{"compound": "CaCuTeF", "space_group": "P4/nmm", "method": "PBEsol", "mean atomic volume [Å3/atom]": 18}
{"compound": "Sn5SSe2Te2", "space_group": "R3m", "method": "r2SCAN", "mean atomic volume [Å3/atom]": 29}
{"compound": "cubic InTi3N", "space_group": "Pm-3m, #221", "system": "(001) biaxial strain, ε = +2%", "method": "PET-OMat-S (machine-learned potential)", "mean atomic volume [Å3/atom]": 15}
{"compound": "monoclinic WTaSe3S", "space_group": "Pm, #6", "method": "rVV10", "mean atomic volume [Å3/atom]": 21}